{"formula": "ordered Hf0.5Zr0.5O2", "sg": "Pc", "case": "nitrogen interstitial, polar orthorhombic phase, Hf and Zr in alternate (001) planes, charge -2, spin 1/2, about C1 symmetry, nucleus: Zr with 1 N at 2.11 Å and 7 O at 2.14 to 2.61 Å, 2.11 Å from the atom with the most spin", "xc": "DD-PBE0 on HSE06 geometries", "remark": "this charge is never the stable one; the isotropic part lacks core polarization", "⁹¹Zr anisotropic hyperfine coupling constant b (A∥ = a + 2b) [MHz]": -1.31}
{"formula": "monoclinic zirconium dioxide", "case": "defect pair of a vacant oxygen site and a chlorine-for-oxygen substitution, charge -2, spin 1/2, on the O site with 4 Zr at a mean 2.21 Å and the O site with 3 Zr at a mean 2.09 Å, about C1 symmetry, nucleus: Zr with 7 O at 2.06 to 2.25 Å, 3.44 Å from the atom with the most spin", "xc": "r2SCAN on HSE06 geometries", "remark": "hardly checked against measurements for such a metal; the orbital term is left out, and may be large; the isotropic part lacks core polarization; in a test radical the isotropic part was over 25% off the all-electron value", "⁹¹Zr anisotropic hyperfine coupling constant b (A∥ = a + 2b) [MHz]": 0.33}
{"formula": "zircon-type ZrSiO4", "case": "vacant zirconium site, charge +1, spin 1/2, about C1 symmetry, nucleus: Zr with 8 O at 2.09 to 2.30 Å, 4.21 Å from the atom with the most spin", "xc": "PBEsol on HSE06 geometries", "remark": "the state is in doubt; the isotropic part lacks core polarization", "⁹¹Zr anisotropic hyperfine coupling constant b (A∥ = a + 2b) [MHz]": -0.19}
{"formula": "c-silicon", "case": "zirconium interstitial, charge +1, spin 3/2, about Td symmetry, nucleus: Zr with 10 Si at 2.52 to 2.81 Å, part of the defect and with the most spin", "xc": "HSE06", "remark": "hardly checked against measurements for such a metal; the orbital term is left out, and may be large; the isotropic part lacks core polarization", "⁹¹Zr anisotropic hyperfine coupling constant b (A∥ = a + 2b) [MHz]": 0.00}